Compound	Symmetry	Method	Remark	Result
Heusler Co2GaNb	-	WC	-	electronic density of states near the Fermi level (within about 0.4 eV) 0.473 states/eV per atom; near-E_F spin polarization 19.36 %; maximum spin magnetic moment on a single atom 0.983 μ_B; magnetocrystalline anisotropy energy (MAE, easy axis positive) 0.000 meV/atom; magneto-crystalline anisotropy energy (MAE) per volume (positive values favour an easy axis) 0.000 MJ/m³; orbital magnetic moment μ_L of the most magnetic species 0.039 μ_B
Ta2NbMo3	C2/m	WC	doubtful: it includes the strain energy of another functional's geometry	ΔH_f -0.11 eV per atom